Calculated properties

* tetragonal TiAu₂ (space group I4/mmm): r²SCAN electronic DOS in a window of about ±0.2 eV centered on the Fermi energy 0.443 states/eV per atom, average band velocity magnitude at EF 3.213 10⁵ m/s, spin polarization near EF 45.61 %, highest spin moment of any atom 0.358 μB